Computed values

Ge2P2Te, 2D sheet, two layers, parallel, P over P; PBE+D3(BJ); density of states N(E) averaged over approximately EF ± 0.2 eV: 0.265 states/eV per atom; bilayer binding energy: 1.101 J/m²
MnFeCoNi (Pmmm), 2 + 2 superlattice; DFT-PBE; mean interatomic distance between nickel and its 8 nearest neighbouring atoms: 2.469 Å